Simulation summary

compound; symmetry; system; method; result
Tl₆TeO₁₂; R-3, #148; temperature: 300; r²SCAN; "four-phonon contribution to the total scattering rate of heat-carrying phonons at 300 K (BTE, r2SCAN) 11.3 %; phonon mean free path at which the normalized cumulative κL reaches 0.5 (BTE with r2SCAN, T = 300 K) 51.5 nm"
vaterite LuBO₃; C2/c, #15; temperature: 300; r²SCAN; "four-phonon contribution to the total scattering rate of heat-carrying phonons at 300 K (BTE, r2SCAN) 7.8 %; phonon mean free path at which the normalized cumulative κL reaches 0.5 (BTE with r2SCAN, T = 300 K) 76.2 nm"
NaTaW₂Si₆N₁₂; P6₃/mcm, #193; temperature: 300; r²SCAN; "four-phonon contribution to the total scattering rate of heat-carrying phonons at 300 K (BTE, r2SCAN) 6.6 %; phonon mean free path at which the normalized cumulative κL reaches 0.5 (BTE with r2SCAN, T = 300 K) 108.0 nm"
GeRuO₄; Cmmm, #65; temperature: 300; r²SCAN; "four-phonon contribution to the total scattering rate of heat-carrying phonons at 300 K (BTE, r2SCAN) 2.8 %; phonon mean free path at which the normalized cumulative κL reaches 0.5 (BTE with r2SCAN, T = 300 K) 87.9 nm; relative increase in r²SCAN κ_lat at T = 300 K on removing phonon-isotope scattering 5.8 %"